Calculated properties

trigonal V2ZrS5Te (space group P3m1) was studied in LDA (remark: doubtful: it includes the strain energy of another functional's geometry), where its enthalpy of formation equals -1.00 eV/atom.

Within r2SCAN+D3(BJ), hexagonal NaBC (space group P63/mmc) is found to have an enthalpy of formation of -0.17 eV/atom.

Within LDA, tetragonal ordered BaCa2PSb0.5As0.5 (space group I4mm) is found to have an enthalpy of formation of -1.05 eV/atom.

Within BLYP, tetragonal ordered Ba0.8Sr0.2Te (space group I4/mmm) (remark: doubtful: it includes the strain energy of another functional's geometry) is found to have an enthalpy of formation of -1.89 eV/atom.